First-principles data

Calculations on a SrIn5(1 0 0) slab (Cmmm, orthorhombic) (9.4-Å-thick slab) with WC yield a DOS within ~0.2 eV of E_F of 0.587 states/eV per atom.
Calculations on a B2 VRu(1 1 0) slab (Pm-3m, cubic) (8.4-Å-thick slab) with r2SCAN+SOC yield a DOS within ~0.2 eV of E_F of 0.956 states/eV per atom.